Calculations on the (101) surface of MnTi2O4 (space group I41/a) (ending in half a plane of Ti over Mn) with r²SCAN+U yield an outward displacement of the outermost Ti atoms relative to the slab centre of -0.15 angstrom.

With r2SCAN meta-GGA, we obtain for the random-alloy phase of Zr2Co0.5Ir0.5 (space group I4/mcm) a cell volume per atom of 19.5 A^3/atom.

With r²SCAN+rVV10, we obtain for BiScS3(10-2) (space group P21/m) (terminated by S (out of ScS) over BiS, Sc (out of ScS) and S) a specific surface energy of 0.49 J/m2.

With r2SCAN meta-GGA, we obtain for a neutral vacancy on the O sublattice in Ca4Ta2O9 (space group P-3c1) (6f position, fractional coordinates 0.26, 0, 0.25, O-rich chemical potential) a formation energy of the unrelaxed defect of 6.42 eV and a variation of the total magnetic moment of 0.0 μ_B.

With r2SCAN meta-GGA, we obtain for a dilute Ru dopant in osbornite (titanium nitride) (remark: it replaces Ti; with a chemical potential of -2.86 eV for the replaced atom) an enthalpy of solution from the pure element of 2.13 eV.

Calculations on K6Pb2O5(12-2) (space group P-1) (terminated by O over K6Pb2O4) with r2SCAN meta-GGA yield a specific surface energy of 0.40 J/m2.

With r2SCAN meta-GGA, we obtain for LaScSi(103) (space group I4/mmm) (terminated by half a plane of Sc over Si) an E_vac − EF of 3.55 eV.

Calculations on ordered SbTe0.5Se2.5(110) (space group Cmcm) (terminated by 2 Se over Sb2Te) with r²SCAN+rVV10 yield an outward displacement of the outermost Se atoms relative to the slab centre of 0.17 angstrom.

With HSE06 hybrid DFT, we obtain for a complex of a F dopant on an O site and a Nb dopant on a Ti site in anatase titanium dioxide (space group I41/amd) a total magnetic moment in charge state +2 of 0 μ_B.

With r2SCAN meta-GGA, we obtain for AgRuO3(01-12) (space group R-3) (terminated by O over O, from the bulk band edges) an ionization potential of 6.26 eV.

With HSE06 hybrid DFT, we obtain for F on S's site in Y3CuGeS7 (space group P63) (site 6c at 0.1 0.26 0.55) a (-/+) level relative to the valence band maximum of 2.26 eV and a (-/+) level's depth below the conduction band minimum of 0.60 eV.

Calculations on Sc5Ir4Si10(210) (space group P4/mbm) (terminated by Si over half a plane of Si, Si (out of ScSi), ScIr (out of ScIr2), Si, Sc (out of ScSi), ScSi, half a plane of Si and Ir2Si and, on the other side, terminated by Si over half a plane of Si, Si (out of ScSi), Ir (out of ScIr2), Si, Sc (out of ScSi), ScSi, half a plane of Si and Ir2Si) with r2SCAN meta-GGA yield a mean specific surface energy of 1.71 J/m2 and an average isotropic surface stress (positive = tensile) of 1.9 N/m.